Computed values

Task: estimate the r2SCAN ΔSCF on r2SCAN+rVV10 geometries result for a Mo atom (bonded to 6 C) of intact adsorbed Mo(CO)6 on bare monoclinic HfO2(001) (coverage 0.95 per nm²) (remark: not checked against measurements; the surface is metastable, as it has a lower form; a bond of the surface opens; less sure for a transition metal in a compound).
Answer: core-level Mo 3d5/2 binding-energy shift (relative to Mo bonded to 6 C in gaseous hexacarbonylmolybdenum) -1.48 eV, initial-state part of the Mo 3d5/2 shift (relative to Mo bonded to 6 C in gaseous hexacarbonylmolybdenum) -0.43 eV and final-state (screening) part of the Mo 3d5/2 shift (relative to Mo bonded to 6 C in gaseous hexacarbonylmolybdenum) -1.05 eV